Simulation summary

| Compound | Space group | Method | net spin moment [Bohr magnetons per atom] |
|---|---|---|---|
| Cr3Se4 | C2/m | GGA-PBEsol | 1.36 |